Simulation summary

Within PBEsol, a Ca3N6YZr2(010) slab [No. 12] (15.1 Å film) is found to have an E_vac − E_F of 3.79 eV.
Mn-site Mg (Mg_Mn) in Co2MnMo [No. 123] (1 in 8) was studied in PBEsol, where its unit cell dimension a equals 3.582 Å, its c-axis length equals 3.580 Å, its average of the 12 shortest interatomic distances from the doping site equals 2.601 Å and its change in cell volume per atom equals 1.313 %.
Within rev-vdW-DF2, the (100) surface of Zr4PtCu [I422] (13.3 Å film) (remark: doubtful: it includes the strain energy of another functional's geometry) is found to have a γ_surf of 1.99 J/m².
A neutral Sn-site vacancy (V_Sn) (site 1 of 3) in Ba2MnPt3Sn4 [No. 115] (30-atom cell) was studied in PBEsol, where its mean density of states in a window of roughly ±0.4 eV centred on E_F equals 0.618 states/eV per atom, its spin polarization near E_F equals -2.49 %, its total magnetization of the cell equals 10.41 μ_B and its highest spin magnetic moment among all atomic sites equals 3.633 μ_B.
Within r²SCAN, a neutral O-site vacancy (V_O) (next to 1 Nb and 1 Ta) in ordered KTa0.75Nb0.25O3 [No. 229] (40-atom cell, from the pure elements) is found to have a formation energy of 6.20 eV.
Within PBEsol, Pt substituting for Pd in LaPdCuSn2 [Cmme] (1 in 6) is found to have a ΔE_sub of -0.21 eV.
N-site C (C_N) in NTi4 [No. 65] (1 in 6) was studied in r²SCAN, where its unit cell dimension a equals 6.956 Å, its unit-cell edge length b equals 6.960 Å, its c-axis length equals 3.029 Å, its average of the 6 shortest interatomic distances from the doping site equals 2.091 Å and its change in cell volume per atom equals 0.592 %.
Within r2SCAN+SOC, neutral antisite Pt on the B sublattice (Pt_B) in B2CCaPt2 [No. 139] (30-atom cell) is found to have a mean density of states in a window of roughly ±0.4 eV centred on E_F of 0.239 states/eV per atom.